monoclinic SrGeV2O8(110) slab (space group C2/m), 9.2 Å slab / r2SCAN meta-GGA / ionization potential: 8.54 eV
monoclinic ordered GaP0.2As0.6Sb0.2(010) slab (space group Cm), 6.0 Å slab / r2SCAN meta-GGA / ionization potential: 5.21 eV
rhombohedral SrGe2P2 (space group R-3m), 2D sheet, layer count 2 / DFT-LDA / ionization potential: 4.24 eV
InSb2S4F, As dopant on a Sb site (5-fold site) in a sheet, 1 in every 8 substituted / r2SCAN+D3(BJ)-ATM (remark: doubtful) / ionization potential: 6.17 eV
Li2O (space group Fm-3m), (311) surface, 5.5 Å film / r2SCAN meta-GGA / ionization potential: 3.78 eV
Fr3IrF6 (space group Fm-3m), (110) surface, 6.8 Å film / r2SCAN meta-GGA (remark: doubtful: the cells may differ in a second way, such as a distortion that only some of them made, so their differences needn't come from the stated change) / ionization potential: 3.41 eV
rhombohedral SrBi2O4 (space group R-3m), 2D sheet, 1 layer thick / r2SCAN+D3(BJ) / ionization potential: 4.72 eV
monoclinic MgBeCd2Te4(010) slab (space group Cm), 11.0 Å slab / r2SCAN+rVV10 / ionization potential: 5.63 eV